Simulation summary

Within r²SCAN, NdCuOTe [P4/nmm] (remark: 4f moments left out) is found to have a total magnetic moment per atom of 0.00 Bohr magnetons per atom.
Within r²SCAN, Sc2Ir3Ge [P63/mmc] is found to have a total magnetic moment per atom of 0.00 Bohr magnetons per atom.